Simulation summary

crystal & symmetry & case & method & result \\
\hline
chalcopyrite CdGeP2 & I-42d & (110) surface, 8.1 Å film & SevenNet-l3i5 (machine-learned potential) & surface formation energy 0.54 J m⁻² \\
HfTi3O8 & Immm & - & r²SCAN & E_form -3.48 eV atom⁻¹ \\